DFT results

With r2SCAN on r2SCAN+rVV10 geometries, we obtain for a surface O atom (bonded to 2 Al, and to N of the adsorbate; 2.4 Å below the adsorbate-free surface's top heavy atom) beside intact adsorbed NH on a-Al2O3 with OH coverage of 7.2 nm⁻² (coverage 0.90 per nm²) (remark: one small patch, and a learned potential made the glass; the surface is metastable, as it has a lower form; at best metastable, as a reacted form is lower; a bond of the surface opens) a Bader charge of O (ground state) of -1.07 e and a Bader charge of O (with the core hole, counting its charge) of -0.62 e.
Calculations on a defect pair of carbon incorporated on the oxygen sublattice and aluminum incorporated on the silicon sublattice (C(O)–Al(Si)) in alpha-quartz SiO2 (charge +1) with r2SCAN yield a Bader charge of O (one atom 1.6 Å from the defect's centre) of -1.30 e, a Bader charge of O (one atom 1.9 Å from the defect's centre) of -1.59 e, a Bader charge of O (one atom 2.1 Å from the defect's centre) of -1.62 e, a Bader charge of Si (one atom 2.7 Å from the defect's centre) of 3.12 e, a Bader charge of O (one atom 2.9 Å from the defect's centre) of -1.66 e and a Bader charge of O (one atom 3.2 Å from the defect's centre) of -1.61 e.
With r2SCAN, we obtain for a defect pair of an oxygen-site vacancy and an oxygen-site vacancy (V(O)–V(O)) in tetragonal rutile SnO2 (charge +2, atom: O with 3 Sn at 2.04 to 2.09 Å, 2.8 Å from the defect) (remark: the vacancy's electrons may be shared out unevenly) a Bader charge of O (ground state) of -1.27 e and a change in the Bader charge of O (from the perfect crystal) of 0.02 e.
Calculations on an O atom (in C5H7O; bonded to C, and to Si of the surface) of reacted acetylacetone (enol) (split into C5H7O (on Si) and OH (on Si)) on bare Si(100), with buckled dimers (p(2×2)) (coverage 0.85 per nm²) with r2SCAN on r2SCAN+rVV10 geometries (remark: other products may be lower; less sure, as electrons probably drifted into a level that the hole pulls down) yield a Bader charge of O (with the core hole, counting its charge) of -0.85 e and an adsorbate's gain of Bader electrons with the core hole (which overstates the charge transfer) of 0.46.
With r2SCAN on r2SCAN+rVV10 geometries, we obtain for an O atom (bonded to H and C, and to 2 Mo of the surface) of intact adsorbed MeOH on Mo(110) surface with a 1/2 ML (2×1) oxygen overlayer in threefold sites (coverage 0.89 per nm²) a Bader charge of O (ground state) of -1.24 e, a Bader charge of O (with the core hole, counting its charge) of -0.85 e and an adsorbate's gain of Bader electrons with the core hole (which overstates the charge transfer) of 0.37.
With r2SCAN, we obtain for Si on Hf's site next to Sn on Hf's site in monoclinic HfO2 (P21/c) (charge -2, atom: O with 1 Si at 1.66 Å, 1 Hf at 2.10 Å and 1 Sn at 2.42 Å, 1.7 Å from the defect) a Bader charge of O (ground state) of -1.50 e and a change in the Bader charge of O (from the perfect crystal) of -0.21 e.
With r2SCAN, we obtain for a defect pair of the hydrogen interstitial and chlorine incorporated on the oxygen sublattice (H(i)–Cl(O)) in monoclinic ZrO2 (charge +2, on the O site with 3 Zr at 2.05 to 2.16 Å) a Bader charge of O (one atom 0.9 Å from the defect's centre) of -1.35 e, a Bader charge of Zr (one atom 1.9 Å from the defect's centre) of 2.60 e, a Bader charge of Zr (one atom 2.4 Å from the defect's centre) of 2.65 e, a Bader charge of O (one atom 2.6 Å from the defect's centre) of -1.35 e, a Bader charge of O (one atom 2.9 Å from the defect's centre) of -1.35 e and a Bader charge of Zr (one atom 2.9 Å from the defect's centre) of 2.66 e.
With r2SCAN, we obtain for interstitial Ga in beta-Ga2O3 (C2/m) (charge +1) a Bader charge of O (mean over 2 atoms 3.2 Å from the defect's centre) of -1.30 e, a Bader charge of O (one atom 3.4 Å from the defect's centre) of -1.31 e, a Bader charge of Ga (mean over 2 atoms 3.4 Å from the defect's centre) of 2.00 e, a Bader charge of Ga (one atom 3.5 Å from the defect's centre) of 2.00 e, a Bader charge of Ga (mean over 2 atoms 3.7 Å from the defect's centre) of 2.00 e and a Bader charge of O (one atom 4.7 Å from the defect's centre) of -1.31 e.
With r2SCAN, we obtain for zirconium incorporated on the lanthanum sublattice (Zr(La)) in A-type La2O3 (charge +1, atom: O with 1 Zr at 2.06 Å, 3 La at 2.41 to 2.44 Å and 1 O at 2.63 Å, 2.1 Å from the defect) a Bader charge of O (ground state) of -1.34 e and a change in the Bader charge of O (from the perfect crystal) of 0.02 e.
Calculations on a surface O atom (bonded to H and Zn, and to Ga of the adsorbate; donating an H bond to O; 0.5 Å above the adsorbate-free surface's top heavy atom) beside the adsorbed product of the step O-H* + GaEt3 → O-GaEt2* + C2H6 on hydroxylated w-ZnO(0001) with a bridging OH coverage of 5.6 nm⁻² (coverage 0.92 per nm²) with r2SCAN on r2SCAN+rVV10 geometries (remark: the slab has an unscreened polarization field; the product may have lower forms) yield a Bader charge of O (ground state) of -1.33 e and a Bader charge of O (with the core hole, counting its charge) of -0.87 e.
With r2SCAN on r2SCAN+rVV10 geometries, we obtain for an O atom (in Cl2MoO2; bonded to Mo) of reacted MoO2Cl2 (split into ClMoO2 (on Ga and N) and Cl (on Ga)) on clean (10-10) surface of GaN (coverage 1.01 per nm²) (remark: other products may be lower) a Bader charge of O (ground state) of -0.73 e.
With r2SCAN, we obtain for antimony incorporated on the titanium sublattice (Sb(Ti)) in anatase (TiO2) (charge +1, atom: O with 1 Sb at 1.98 Å and 2 Ti at 2.01 Å, 2.0 Å from the defect) a Bader charge of O (ground state) of -1.21 e and a change in the Bader charge of O (from the perfect crystal) of -0.05 e.
With r2SCAN, we obtain for an additional O atom in a-Ta75Si25 (in one cell, at the most stable site, with nearby atoms Ta 2.11, Ta 2.11, Ta 2.14, Ta 2.16, Ta 2.16 Å away) (remark: a learned potential made the glass) a Bader charge of O of -1.36 e, a rough partial volume of O of 4.1 Å³ and a largest displacement of a host atom (one of Ta) of 0.70 Å.
With r2SCAN on r2SCAN+rVV10 geometries, we obtain for a surface O atom (bonded to Ga, Zn and In; 2.1 Å below the surface's top heavy atom) of bare a-InGaZnO4 (remark: one small patch, and a learned potential made the glass) a Bader charge of O (ground state) of -1.25 e and a Bader charge of O (with the core hole, counting its charge) of -0.77 e.
With r2SCAN, we obtain for a defect pair of an indium-site vacancy and hafnium incorporated on the indium sublattice (V(In)–Hf(In)) in bixbyite In2O3 (charge -2, on the In site with 6 O at 2.18 Å and the In site with 6 O at 2.13 to 2.23 Å, atom: O with 1 Hf at 2.05 Å and 2 In at 2.07 to 2.11 Å, 2.1 Å from the defect) a Bader charge of O (ground state) of -1.28 e and a change in the Bader charge of O (from the perfect crystal) of 0.01 e.
With r2SCAN, we obtain for O interstitial at the (10-12) coherent twin boundary in Ru (P63/mmc) a Bader charge of O (on the lowest site in the fault) of -0.99 e, a distance from O to its nearest atom (on the lowest site in the fault) of 1.962 Å, a Bader charge of O (far from the fault) of -0.98 e, a distance from O to its nearest atom (far from the fault) of 1.883 Å and a relaxation volume (far from the fault) of 10.8 Å³.
With r2SCAN on r2SCAN+rVV10 geometries, we obtain for a surface O atom (bonded to 4 Mg, and to Hf of the adsorbate; 0.4 Å above the adsorbate-free surface's top heavy atom) beside intact adsorbed Hf(NMe2)4 on bare MgO(100) (coverage 0.71 per nm²) a Bader charge of O (ground state) of -1.60 e and a Bader charge of O (with the core hole, counting its charge) of -0.94 e.
With r2SCAN, we obtain for a defect pair of an oxygen-site vacancy and chlorine incorporated on the oxygen sublattice (V(O)–Cl(O)) in cuprite (Cu2O) (charge +1) a Bader charge of O (one atom 4.3 Å from the defect's centre) of -1.10 e and a Bader charge of O (one atom 4.4 Å from the defect's centre) of -1.10 e.
With r2SCAN, we obtain for a defect pair of carbon incorporated on the oxygen sublattice and aluminum incorporated on the hafnium sublattice (C(O)–Al(Hf)) in ordered Hf0.5Zr0.5O2 (Pc) (polar orthorhombic phase, Hf and Zr in alternate (001) planes, charge +3, on the O site with 2 Hf at 2.04 to 2.13 Å and 1 Zr at 2.17 Å) a Bader charge of O (one atom 1.9 Å from the defect's centre) of -1.28 e, a Bader charge of O (one atom 2.0 Å from the defect's centre) of -1.31 e, a Bader charge of O (one atom 2.3 Å from the defect's centre) of -1.43 e, a Bader charge of O (one atom 2.4 Å from the defect's centre) of -1.44 e, a Bader charge of O (one atom 2.5 Å from the defect's centre) of -1.45 e and a Bader charge of O (one atom 2.6 Å from the defect's centre) of -1.41 e.
With r2SCAN, we obtain for an O atom (bonded to 2 Ti at 1.85 to 2.08 Å and 1 Hf at 2.06 Å; 2.4 Å from the defect's centre; 1.5 Å outside the electrode's outer plane) at interstitial F (2.5 Å into the amorphous HfO2 from the electrode's outer plane) in a stack of metal-insulator-metal stack (amorphous HfO2, TiN(001) electrodes, O excess of 5.2 atoms/nm²) (remark: one small model of the interface; the stack has a lower, rebuilt form; includes a wider rearrangement of the stack; atoms move off their sites) a Bader charge of O (ground state) of -1.16 e.
With r2SCAN on r2SCAN+rVV10 geometries, we obtain for an O atom (bonded to H and O, and to Ti of the surface) of intact adsorbed H2O2 on clean C54 TiSi2(001) surface (coverage 0.64 per nm²) (remark: the thin slab distorts; the surface is metastable, as it has a lower form; at best metastable, as a reacted form is lower) a Bader charge of O (ground state) of -0.77 e, a Bader charge of O (with the core hole, counting its charge) of -0.65 e and an adsorbate's gain of Bader electrons with the core hole (which overstates the charge transfer) of 0.89.
With r2SCAN, we obtain for an O atom (bonded to 4 Hf at 2.05 to 2.69 Å; 2.1 Å from the defect's centre; 3.4 Å into the amorphous HfO2 from the electrode's outer plane) at an O vacancy (2.2 Å into the amorphous HfO2 from the electrode's outer plane) in a stack of Ru(0001)/a-HfO2/Ru(0001) (remark: one small model of the interface; the stack has a lower, rebuilt form; includes a wider rearrangement of the stack) a Bader charge of O (ground state) of -1.36 e and a gain of electrons on the atom with a core hole (in the bands within about 1 eV of the Fermi level) of 0.00.
Calculations on a defect pair of the oxygen interstitial and oxygen incorporated on the carbon sublattice (O(i)–O(C)) in 4H-SiC (P63mc) (4H polytype, charge +2, on the C site with 4 Si at 1.88 to 1.90 Å, atom: O with 1 C at 1.46 Å and 1 Si at 1.60 Å, part of the defect) with r2SCAN yield a Bader charge of O (ground state) of -1.43 e.
Calculations on O trapped at a vacancy of Al in PtAl2 (Fm-3m) (O next to 3 Al, one Pt atom moved from its own site to a site of Al) with r2SCAN yield a Bader charge of O of -1.75 e and a Bader volume of O of 15.1 Å³.
Calculations on an O atom (in OS; bonded to S, and to Ir of the surface) of reacted SOCl2 (split into OS (on Ir) and 2 × Cl (on Ir)) on Ir(111) (clean surface) (coverage 0.98 per nm²) with r2SCAN on r2SCAN+rVV10 geometries (remark: other products may be lower) yield a Bader charge of O (ground state) of -1.05 e, a Bader charge of O (with the core hole, counting its charge) of -0.72 e and an adsorbate's gain of Bader electrons with the core hole (which overstates the charge transfer) of 0.86.